Calculated properties

With HSE06, we obtain for the (001) surface of UTcC2 [Pnma] (11.0 Å film) a work function φ of 4.82 eV.
Calculations on the (100) surface of Zr4NiS8 [C2/m] (4.2 Å film) with r2SCAN yield a work function φ of 4.97 eV.
Calculations on a (100) slab of CaScSe2 (thickness ≈ 8 Å, indexed as {110} in the underlying cubic cell, Ba substituted for the outermost Ca) with TASK yield a work function φ of 1.24 eV.
With r2SCAN, we obtain for the (110) surface of Ta5Pd [P4/mmm, no. 123] (4.6 Å thick film) a work function φ of 4.63 eV.
With PBEsol, we obtain for the (100) surface of PdNiGeSi [Pmn21] (10.0 Å film) a work function φ of 4.67 eV.
Calculations on the (100) surface of Sr3Cu2Ga7 [C2/m, no. 12] (13.7 Å thick film) with r2SCAN yield a work function φ of 3.07 eV.
With BLYP, we obtain for the (10-10) surface of La3Pd2CuAl3 [P-62m, no. 189] (12.5 Å thick film) a work function φ of 1.64 eV.
Calculations on the (110) surface of Ti2VSn [P4/mmm, no. 123] (11.7 Å thick film) with mBEEF yield a work function φ of 4.59 eV.